Simulation summary

Task: estimate the r2SCAN result for TcCsF₆ (R3̄m) (+1.5% (0001) biaxial strain).
Answer: strain normal to the (0001) plane -1.292 %

Task: estimate the r2SCAN result for SnTa₄C₂As (P6̄m2) (+0.8% (0001) biaxial strain).
Answer: strain normal to the (0001) plane -0.822 %

Task: estimate the r2SCAN result for Nb4ZnC2As (P-6m2) (+1.5% biaxial strain in the (0001) plane).
Answer: strain normal to the (0001) plane -1.259 %

Task: estimate the r2SCAN+D3(BJ) result for ordered SnS₀.₂SeTe₀.₈ (P3m1) (-1% (0001) biaxial strain).
Answer: strain normal to the (0001) plane 0.974 %

Task: estimate the r2SCAN+D3(BJ) result for Pt₃NbS₈ (P3̄m1) (+1.2% (0001) biaxial strain).
Answer: strain normal to the (0001) plane -1.786 %

Task: estimate the r2SCAN result for CdAg3 (P63/mmc) (-1.5% biaxial strain in the (0001) plane).
Answer: strain normal to the (0001) plane 1.801 %

Task: estimate the PBEsol result for TcCaF₆ (R3̄) (-1% (0001) biaxial strain).
Answer: strain normal to the (0001) plane 1.563 %

Q: What does HSE06 give for 2H-NiBaO₃ (-1% (0001) biaxial strain)?
A: The strain normal to the (0001) plane is 0.252 %.

Task: estimate the r2SCAN+D3(BJ) result for 1T-PtSe2 (P-3m1) (+1.5% biaxial strain in the (0001) plane).
Answer: strain normal to the (0001) plane -3.439 %

Task: estimate the r2SCAN result for AuIn2SnBi (P3m1) (+3% biaxial strain in the (0001) plane).
Answer: strain normal to the (0001) plane -3.307 %

Q: What does r2SCAN+rVV10 give for Ge2Ga2Te5 (P-3m1) (-1% biaxial strain in the (0001) plane)?
A: The strain normal to the (0001) plane is 1.153 %.

Task: estimate the r2SCAN result for Mn₃VSe₆ (R3̄) (-0.8% (0001) biaxial strain).
Answer: strain normal to the (0001) plane 0.742 %

Task: estimate the r2SCAN result for NiTi₃S₆ (R3̄) (+1.6% (0001) biaxial strain).
Answer: strain normal to the (0001) plane -0.883 %

Q: What does r2SCAN+D3(BJ) give for LaF2I (R-3m) (-1.5% biaxial strain in the (0001) plane)?
A: The strain normal to the (0001) plane is 0.758 %.

Q: What does r2SCAN give for NiAgCu5 (R3m) (-1% biaxial strain in the (0001) plane)?
A: The strain normal to the (0001) plane is 0.763 %.

Q: What does r2SCAN give for D024 Pt₃Ti (+1% (0001) biaxial strain)?
A: The strain normal to the (0001) plane is -0.775 %.

Task: estimate the HSE06 result for ScHfTaO6 (P-31c) (-2.25% biaxial strain in the (0001) plane).
Answer: strain normal to the (0001) plane 2.575 %

Q: What does r2SCAN give for CuTiB (P3̄m1) (+3% (0001) biaxial strain)?
A: The strain normal to the (0001) plane is -2.401 %.

Task: estimate the r2SCAN result for MgNi2Te3 (P6322) (+1.6% biaxial strain in the (0001) plane).
Answer: strain normal to the (0001) plane -1.893 %

Q: What does r2SCAN give for LuBaP₂O₈ (P3̄m1) (-1% (0001) biaxial strain)?
A: The strain normal to the (0001) plane is 0.924 %.

Task: estimate the rev-vdW-DF2 result for W₂HfO₈ (P3̄m1) (-2% (0001) biaxial strain).
Answer: strain normal to the (0001) plane 5.204 %

Task: estimate the PBEsol result for VMn₃Ag₃S₈ (R3̄m) (-0.75% (0001) biaxial strain).
Answer: strain normal to the (0001) plane 0.827 %

Task: estimate the r2SCAN+rVV10 result for PtNiF2 (R-3m) (+1.2% biaxial strain in the (0001) plane).
Answer: strain normal to the (0001) plane -0.753 %

Q: What does r2SCAN give for In₂CO (R3̄m) (+1.6% (0001) biaxial strain)?
A: The strain normal to the (0001) plane is -1.001 %.

Q: What does HSE06 give for SnLa₂SrO₆ (R3) (-1% (0001) biaxial strain)?
A: The strain normal to the (0001) plane is 1.310 %.

Q: What does HSE06 give for Al₄ZnAs₄S (R3m) (-1.2% (0001) biaxial strain)?
A: The strain normal to the (0001) plane is 0.626 %.

Task: estimate the r2SCAN result for Al2B3P4As (R3m) (-3% biaxial strain in the (0001) plane).
Answer: strain normal to the (0001) plane 0.996 %

Task: estimate the HSE06 result for In3Ga4P6As (R3m) (+1% biaxial strain in the (0001) plane).
Answer: strain normal to the (0001) plane -0.477 %

Q: What does r2SCAN give for GeSi₁₂C (R3m) (+1% (0001) biaxial strain)?
A: The strain normal to the (0001) plane is -0.391 %.

Task: estimate the rev-vdW-DF2 result for PtSnS₄ (P3m1) (-1% (0001) biaxial strain).
Answer: strain normal to the (0001) plane 1.113 %

Q: What does r2SCAN+D3(BJ) give for Hf₃S₄SeTe (P3m1) (+0.8% (0001) biaxial strain)?
A: The strain normal to the (0001) plane is -0.403 %.

Q: What does r2SCAN give for HgAsSb (P3m1) (+2% (0001) biaxial strain)?
A: The strain normal to the (0001) plane is -3.810 %.